First-principles data

compound & system & method & remark & E_mix (reference: InCl and InBr sheets of the same type) [meV per atom] \\
\hline
In2BrCl & sheet & PET-OMat-S (machine-learned potential) & doubtful: the cell and its end members may not have kept one structure & 6.438 \\